lone Pb atom on a substrate-free pristine 1T-TiS2 single layer by RPBE on r²SCAN+rVV10 geometries (remark: the same calculation in r2SCAN+rVV10 missed its lab check) => binding energy (at its deepest site, against the free atom, positive if bound) 2.76 eV, energy relative to the free atom (at the transition state for passing through) 1.85 eV
single Ir atom on free-standing ML 1T-PtSe2 with a top-bottom Se vacancy pair at the shortest possible separation by HSE06+rVV10 on r²SCAN+rVV10 geometries (remark: the same calculation in r2SCAN+rVV10 missed its lab check; a lower state that displaces an atom of the sheet isn't counted) => binding energy (at its deepest site, against the free atom, positive if bound) 5.70 eV, energy relative to an adatom on the pristine sheet (at its deepest site) -2.32 eV
Cu [Fm-3m], Mg-Cl complex formed by replacing two Cu atoms with one Mg and one Cl, cell with 108 lattice sites, actual separation 3.57 Å, nominal site separation 3.57 Å, 4 mutual host neighbours by RPBE on rescaled r²SCAN geometries (remark: the same calculation in r2SCAN missed its lab check on indium's pairs in Cu and Ag) => binding energy (positive if they attract) -0.019 eV
Al [Fm-3m], Mo_Al-O_i pair, supercell of 108 sites, d_pair = 2.19 Å, no host neighbors in common, CN(O–Al) = 3 by PBEsol on rescaled r²SCAN geometries (remark: not checked against measurements; takes r2SCAN's k-mesh correction, which is too large for this functional) => binding energy (positive if they attract) -0.633 eV